Calculated properties

LDA+SOC gives ordered Cs<sub>0.5</sub>K<sub>0.5</sub>CaSb (P4mm) an electron band mass of 0.59 m_e.